Computed values

MACE-MPA-0+D3(BJ) (machine-learned potential) gives a neutral Ga vacancy (site 1 of 2) in gamma-GaSe [R3m] (28-atom cell, Ga-rich) a defect formation energy of 2.32 eV.
PET-MAD-S 1.6 (machine-learned potential) gives In4AlAs2Sb3 [Cm, no. 8] a volume of 31.0 Å³/atom.
CHGNet 0.3.0 (machine-learned potential) predicts that the (001) facet of rock-salt NaCl (film 14.0 angstroms in thickness) has a surface energy of 0.12 J/m2. Experimentally, the (001) surface of NaCl (Fm-3m) has a surface energy of 0.3 J/m² ((001) face, extrapolated to 0 K, cleavage or contact angle).
rev-vdW-DF2 predicts that a neutral Al-on-B antisite in AlB2N3 [Cm] (36-atom cell) has a mean outward shift of the defect site's first shell of neighbours of 0.196 Å and a largest shift of a host atom of 0.343 Å.
rev-vdW-DF2 predicts that LaIr3 [R-3m] has a density of states within about 0.4 eV of the Fermi level of 0.905 states/eV per atom.
HSE06 gives the point defect V_As[0] (site 1 of 4) in Ga3PAs2 [P3m1, no. 156] (36-atom simulation cell) (remark: doubtful: the step to a band edge, which was taken from another method's bands, may not hold here) a theoretical gap between filled and empty levels of 0.000 eV.
LDA predicts that Zr3Ti4N7 [C2/m, no. 12] has a density of states within about 0.4 eV of the Fermi level of 0.402 states/eV per atom.
WC gives the point defect Mo_Nb (3-fold site) in Ta2Nb2C3 [R3m, no. 160] (on 1 of 8 sublattice sites) a density of states within about 0.4 eV of the Fermi level of 0.396 states/eV per atom.
PBE gives Hf2Se3S [P-3m1, no. 164] a hole mass (harmonic mean over directions) of 0.292 m_e.
r2SCAN gives the point defect Mg_La[0] in MgLaGa [P31m, no. 157] (27-atom simulation cell) a density of states within about 0.4 eV of the Fermi level of 0.412 states/eV per atom.
LDA gives the (11-20) facet of InGaN2 [P3m1, no. 156] (film 8.3 angstroms in thickness) a mean distance to the nearest neighbour of 1.938 Å, a distance between the film's outermost nuclei of 6.959 Å and a shortest distance between two atoms of 1.830 Å.
r2SCAN predicts that Nb2AlC MAX phase has an energy of formation of -0.63 eV/atom.
WC predicts that the (001) facet of ZrGeO4 [I41/a, no. 88] (film 7.9 angstroms in thickness) (remark: doubtful: it includes the strain energy of another functional's geometry) has a surface energy of 1.22 J/m2.
PBE gives the (111) surface of NiSi2 [Fm-3m] (9.3 Å film) a work function of 4.51 eV. As measured, NiSi2 (Fm-3m) has a work function of 5.03 eV.
r²SCAN+D3(BJ)-ATM gives the point defect H_i[0] in GeSi5N8 [I-4, no. 82] (56-atom supercell, referenced to the pure elements) (remark: doubtful: a missing or small moment may come from starting with too little spin, or none) a defect formation energy of 3.34 eV.
PBEsol gives HfZr7O16 [P1, no. 1] a theoretical band gap of 3.57 eV.
PET-MAD-S 1.6+D3(BJ) (machine-learned potential) gives the (111) facet of antifluorite Li2S (film 13.1 angstroms in thickness) a surface energy of 0.60 J/m2.
PBEsol gives the (100) surface of anti-Ruddlesden–Popper Ca4As2O [I4/mmm] (9.0 Å film) an electron affinity of 2.29 eV.
PBEsol gives the (110) facet of CsCl-type PdIn (film 11.5 angstroms in thickness) a surface energy of 0.96 J/m2.
HSE06@PBE predicts that the (11-20) facet of MgCd2Te3 [P3m1, no. 156] (film 7.0 angstroms in thickness) has a theoretical band gap of 2.40 eV.
PBE+D3 predicts that the (010) facet of BaCa2F6 [Immm, no. 71] (film 11.7 angstroms in thickness) has an electron affinity of 1.88 eV.
PBEsol gives hcp Ca [P63/mmc] a lattice constant a of 3.841 Å, a lattice constant c of 6.377 Å, a density of 1.633 g/cm³, a mean distance to the nearest neighbour of 3.841 Å and a mean distance from Ca to its 12 nearest neighbours of 3.862 Å. When it is measured, a = 3.98, c = 6.52 Å (β, hcp). When Ca (cubic, Fm-3m) is measured, the density is 1.54 g/cm³.
optB86b-vdW gives the point defect V_As[0] (site 2 of 5) in In8P3As5 [Pm, no. 6] (32-atom supercell, referenced to the pure elements) (remark: doubtful: it includes the strain energy of another functional's geometry) a defect formation energy of 2.08 eV.
LDA predicts that Hf2ZrS2Se4 [P3m1, no. 156] (remark: doubtful: it includes the strain energy of another functional's geometry) has an energy of formation of -1.53 eV/atom.